At the r2SCAN level, Sr2Ga3Al4Sn [P-4m2] shows a ρ × λ (worst axis) of 107 ×10⁻¹⁶ Ω m².
According to r2SCAN, La3Zn2Si3 [Cmcm] has a ρ × λ (worst axis) of 35.8 ×10⁻¹⁶ Ω m².